Calculated properties

## bare Ir(111) surface, C atom (bonded to H, 2 C and Ru; one of 7 alike) of intact adsorbed Ru(EtCp)2, coverage 0.98 per nm²
RPBE ΔSCF on r2SCAN+rVV10 geometries results
remark: not checked against measurements; partly dissociated, with a bond stretched by over 18%; at best metastable, as a reacted form is lower
core-level C 1s binding-energy shift (relative to C bonded to H, 2 C and Ru in gaseous Ru(EtCp)2, a mean over 7 such atoms, after adding the adsorbate-free surface's work function): 0.29 eV

## Al1 Ti1 (space group No. 123), free-standing (111) slab, 1.85 nm thick,, indices of the four-atom cell, 8 atomic layers, 300 K, current along [1-10]
PBEsol on rescaled r2SCAN geometries results
remark: not checked against measurements; a lower magnetic state may have been missed; functionals differ widely on its moments
ballistic conductance per width: 14.2 G₀/nm
ballistic conductance per cross-sectional area: 0.599 ×10¹⁵ S/m²
ratio to the bulk's ballistic conductance per area: 0.676
ratio to the bulk's conductivity (at the same constant relaxation time): 0.457
share of the ballistic conductance in the majority spin channel: 46 %

## W2C (space group P-31m), N migration by the interstitial mechanism, at rest N takes a site of C and pushes that atom out, at the highest saddle for diffusion within the (001) plane, N next to 4 W
r2SCAN results
shortest N-W distance: 1.93 Å
distance of N from the nearest ideal W site: 1.50 Å
length of N's hop: 0.78 Å

## MoOF4* dissociation to MoOF3* + F* on CH3/Mo(110) with 7.1 CH3 species/nm², 1.12 nm² cell
harmonic transition-state theory on RPBE//rev-vdW-DF2 results
remark: the layer rearranges into a higher form than its reference, and a lower one may exist; the barrier may be too high, as the path starts above the reactants' lowest state; may be too fast, as any rise to the separated fragments isn't counted; the reactant is unbound in this method, so this means little
log10 of the forward rate constant in s⁻¹ (200 °C): 8.2
log10 of the forward rate constant in s⁻¹ (300 °C): 9.0
log10 of the forward rate constant in s⁻¹ (400 °C): 9.6